Calculated properties

crystal  symmetry  case  theory  remark  result
quartz (SiO2)  #154  N_O-Mg_Si complex, charge +1, spin 1, about C1 symmetry, nucleus: Si with 3 O at 1.59 to 1.60 Å and 1 N at 1.93 Å, 1.93 Å from the atom with the most spin  PBEsol on HSE06 geometries  -  net spin on the atom (in its Voronoi cell) 0.045 electrons
gas-phase dissociative electron attachment e⁻ + LaMeCl2 → LaCl2 + CH3⁻  -  -  CCSD(T)//ωB97X-D3(BJ)  not checked against measurements  thermochemical threshold energy at 0 K 2.71 eV
InGaZnO4 (amorphous)  -  O atom (bonded to 2 In and 1 Zn at 1.91 to 2.11 Å), quenched sample no. 4, free of defects  LAK on r2SCAN geometries  such values missed their lab check; a learned potential made the glass  quadrupole coupling C_Q of ¹⁷O 3.09 MHz
(110) facet of MgF2  -  ligand transfer F* + SiCl2(CH3)2 → Cl* + SiFCl(CH3)2, which hands Cl to a top Mg atom (originally bonded to 5 F), A = 1.58 nm² per surface cell  RPBE//r2SCAN+rVV10  not checked against measurements  adsorption energy before reaction (negative if bound) -0.02 eV; reaction energy (from the separated reactants to the adsorbed products, before desorption) 0.41 eV
an isolated pair of neutral Cr and Rb atoms  -  lowest electronic state found, relative to the separate atoms  scalar-relativistic Hartree-Fock  not checked against measurements  interaction energy (1.2 Å apart) 59.32 eV; interaction energy (1.3 Å apart) 40.98 eV; interaction energy (1.4 Å apart) 28.80 eV; interaction energy (1.5 Å apart) 20.48 eV; interaction energy (1.6 Å apart) 14.67 eV; interaction energy (1.8 Å apart) 7.755 eV
pair of neutral S and Te atoms in vacuum  -  lowest potential curve found, separated-atom asymptote set to zero  scalar-relativistic r2SCAN  not checked against measurements  interaction energy (0.25 Å apart) 8734.6 eV; interaction energy (0.3 Å apart) 5834.1 eV; interaction energy (0.35 Å apart) 3985.8 eV; interaction energy (0.45 Å apart) 2029.9 eV; interaction energy (0.5 Å apart) 1517.4 eV; interaction energy (0.6 Å apart) 903.8 eV
CH4* → CH3* + H* on Rh(111) precovered with 4.0 CHC/nm²  -  lateral cell area: 1.01 nm²  r2SCAN+rVV10//rev-vdW-DF2  the same calculation in rev-vdW-DF2 missed its lab check on clean surfaces' barriers; the surface itself rearranges; the layer rearranges into a lower form than its reference; the slab's lower magnetic state isn't used  activation barrier from the adsorbed reactant 0.72 eV; reverse activation barrier from the separately adsorbed products 0.64 eV; energy of the transition state relative to the gas-phase reactant 0.45 eV; energy of the transition state less that on the clean surface, both relative to the gas 0.08 eV
amorphous In-Ga oxide (In:Ga = 1:1)  -  O atom (bonded to 3 In and 1 Ga at 1.96 to 2.21 Å), defect-free, quenched sample 3  HSE06 on r2SCAN geometries  such values missed their lab check; a learned potential made the glass  quadrupole coupling C_Q of ¹⁷O 2.99 MHz
CH2C(CH)C(CH2)O* → CH2C(C)C(CH2)O* + H* on Ru(10-11)  -  -  harmonic transition-state theory on rev-vdW-DF2  this method missed its lab check on barriers  log10 of the forward rate constant in s⁻¹ (200 °C) 9.3; log10 of the forward rate constant in s⁻¹ (300 °C) 10.0; log10 of the forward rate constant in s⁻¹ (400 °C) 10.6; log10 of the backward rate constant in s⁻¹ (300 °C, per site at unit coverages) 4.6
gaseous AlCl3(C2H4)  -  name: trichloro(ethylene)aluminium  binary-encounter-Bethe (BEB) theory on Hartree-Fock orbitals with an ωB97M-V threshold  not checked against measurements  total electron-impact ionization cross section at 100 eV 15.7 Å²; total electron-impact ionization cross section at 200 eV 12.2 Å²; total electron-impact ionization cross section at 500 eV 6.99 Å²; total electron-impact ionization cross section at 1000 eV 4.20 Å²
aqueous conversion of [Bi(NH3)(H2O)7]³⁺ (dodecahedral, singlet) to [Bi(NH3)(H2O)5]³⁺ (pentagonal pyramidal, singlet)  -  water gained or lost referenced to the liquid  r2SCAN-D4/SMD//B3LYP-D4 with no outer waters  not checked against measurements  standard Gibbs energy change at 25 °C 19.2 kJ/mol
Al atom inserted into amorphous Na2Si2O5  -  total charge +3, sample mean over the set of cells  r2SCAN+rVV10 on r2SCAN geometries  not checked against measurements; a learned potential made the glass; a lower path may be missing  barrier to migrate 10 Å from its lowest site 3.79 eV
polar orthorhombic (Pca21) HfO2 with Tb on 12.5% of the cation sites and compensating vacancies on 3.12% of the O sites  -  stress-free, one quasi-random Hf28Tb4O62 cell  r2SCAN+rVV10  not checked against measurements  Hill bulk modulus 210 GPa; Hill shear modulus 92 GPa
gas-phase reaction MnF → Mn + F  -  -  CCSD(T)//PBE0-D3(BJ)  -  bond dissociation enthalpy at 298 K 441.5 kJ/mol
ZrCl4 adsorbed on fluorinated rutile SnO2(110), with 4.7 terminal F and 4.7 bridging F per nm²  -  coverage 0.78 per nm², intact  ωB97M-V//r2SCAN+rVV10  not checked against measurements; partly dissociated, with a bond stretched by over 18%; depends on the slab's thickness; a bond of the surface opens  adsorption energy (negative if bound) -1.52 eV
B-doped wurtzite AlN with B on 8.33% of cation sites, confined to alternate (0001) planes  -  relaxed lattice, Al44B4N48 simulation cell, single ferroelectric domain  r2SCAN+rVV10  -  clamped-ion piezoelectric constant e33 -0.44 C/m²; internal-strain part of the piezoelectric constant e33 1.90 C/m²; clamped-ion elastic constant C33 496 GPa
neutral aqueous hydrolysis of Sn(OH)3–OSn(OH)3 (a cluster mimicking SnO2) at the Sn–O bond  -  extra explicit H2O: 3, medium: pure water, reaction: hydrolysis  LC-ωPBE-D3(BJ)/SMD//B3LYP-D4  this method missed its lab check; the change with temperature is unreliable; the metal has fewer neighbors than in many solids, so may react far more easily than its film; the metal may hold too few waters; ωB97M-V's barriers on metals are below measured ones; forms with a further bridge, which can be much lower, were left out  log10 of the Eyring rate per bond in s⁻¹ (80 °C, in pure water) 6.1; log10 of the Eyring rate per bond in s⁻¹ (160 °C, in pure water) 7.3
Ni at the Cu(111)/3C-SiC(111) coincidence interface with Si-terminated SiC  -  areal solute density 1/0.72 nm⁻², commensurate 13:9 surface cells, θ = 13.9°, ε(SiC) = -1.4%, -1.4%  r2SCAN  this method missed its lab check; an idealized interface, with no sites tried inside the SiC; the conductor would break within itself first; includes a transfer of charge that parted faces wouldn't have  Rice-Wang change in the work of separation per solute atom (negative if embrittling) (solute on the SiC fracture surface) 0.39 eV; change in the work of separation per area (solute on the SiC fracture surface) 0.09 J/m²
Ca-Ti co-doped wurtzite AlN with 8.33% Ca and 8.33% Ti on the cation sites  -  (0001) film, +2% epitaxial strain, one Al40Ca4Ti4N48 SQS supercell, single-domain state  LDA  not checked against measurements  elastic constant C11 307 GPa; elastic constant C12 125 GPa; elastic constant C13 120 GPa; elastic constant C33 229 GPa; elastic constant C44 108 GPa
pair of neutral Ga and Rh atoms in vacuum  -  lowest-energy electronic solution found  scalar-relativistic r2SCAN  -  highest occupied orbital energy (0.7 Å apart) -4.70 eV; highest occupied orbital energy (0.8 Å apart) -4.64 eV; highest occupied orbital energy (0.9 Å apart) -4.49 eV; highest occupied orbital energy (1 Å apart) -4.36 eV; highest occupied orbital energy (1.1 Å apart) -4.16 eV; highest occupied orbital energy (1.2 Å apart) -3.81 eV
wurtzite GaN  -  Ni_Ga, charge 0, spin 3/2, about C3v symmetry, nucleus: Ga with 4 N at 1.94 to 1.96 Å, 3.17 Å from the atom with the most spin, mean of 3 alike, the lower in isotropic coupling's size of 2 such  DD-PBE0 on HSE06 geometries  -  quadrupole coupling eQVzz/h of ⁶⁹Ga 2.74 MHz; net spin on the atom (in its Voronoi cell) 0.005 electrons
gaseous RhCp(CO)(py)  -  name: carbonyl(cyclopentadienyl)(pyridine)rhodium  ωB97M-V without VV10//ωB97X-D3(BJ)  -  dipole moment 5.59 D
diamond-cubic Ge  -  Zn_i  HSE06  an unsure finite-size correction; a charge may not be stable; a lower state may be missing; spin-orbit coupling matters here, and is left out; this method missed its lab check  transition level above valence band (+2/+1) 0.11 eV; transition level below conduction band (+2/+1) 0.65 eV
trimethyl(pyrrolidino)silane adsorbed on Si(100)-(2×1), with one Cl on each dimer atom  -  adsorbed as the whole molecule, 0.85 per square nanometre  r2SCAN+rVV10  not checked against measurements  adsorption energy (negative if bound) -0.53 eV